DFT results

When BaAu2Al2 (I4/mmm) is calculated with r²SCAN, the absorption cross section per unit volume of a small sphere in water from 400 to 700 nm is 29 μm²/μm³ and the absorption cross section per unit volume of a small sphere in water from 700 to 1350 nm is 4.3 μm²/μm³.
We ran r²SCAN on RbK2PdF6 (P21/c) and found that its Pd–F nearest-neighbor distance is 1.96 Å, its K–F nearest-neighbor distance is 2.60 Å and its Rb–F nearest-neighbor distance is 2.69 Å.
When SrY8 (Fmmm) is calculated with r²SCAN, the magnetization is 0.034 T and the electron spin polarisation at εF is 46 %.
When Ti2Ca3Si4O14 (C2/c, #15) is calculated with r²SCAN+U, the formation energy is -3.27 eV atom⁻¹.
When Rh8Ca3B6 (Fmmm, #69) is calculated with r²SCAN, the mean Bader effective charge QB of Ca is 1.41 e, the mean Bader effective charge QB of Rh is -0.47 e and the mean Bader effective charge QB of B is -0.08 e.
We ran r²SCAN on Ga4Pd3Ni (R3, #146) and found that its ħω_p is 4.13 eV, its rms band velocity at the Fermi level is 5.72 ×10⁵ m/s, its figure of merit ρ0λ is 17.2 ×10⁻¹⁶ Ω m², its ħω_p,min is 4.06 eV, its ωp,max is 4.27 eV and its ρλ along the most favorable axis is 16.4 ×10⁻¹⁶ Ω m².
We ran r²SCAN on KSmP2S6 (P21) and found that its electron effective mass m* is 2.30 m₀.
We ran r²SCAN+rVV10 on C28H30MnN4O8 (P-1, #2) and found that its mean Bader effective charge QB of N is -1.35 e, its mean Bader effective charge QB of H is 0.20 e, its mean Bader effective charge QB of Mn is 1.59 e, its mean Bader effective charge QB of C is 0.29 e and its mean Bader effective charge QB of O is -1.28 e.
When InAu4Pd4 (I4/mmm, #139) is calculated with r²SCAN, the electronic density of states N(EF) with SO coupling is 0.35 per eV per atom.
We ran r²SCAN+U on Mo2CrInO8 (P-3m1, #164) and found that its calculated density is 4.04 g/cm3.
When CsSbO(OH)4 (P-1) is calculated with r²SCAN, the hole effective mass at 11° from the c* axis is 15 m₀, the hole effective mass along a direction 18° from [110] is 25 m₀ and the hole band mass in a direction inclined at 18° to [100] is 42 m₀.
When InIrBaGe (P4/nmm, #129) is calculated with r²SCAN, the absorption cross section per unit volume of a small sphere in water from 400 to 700 nm is 25 μm²/μm³ and the absorption cross section per unit volume of a small sphere in water from 700 to 1350 nm is 6.8 μm²/μm³.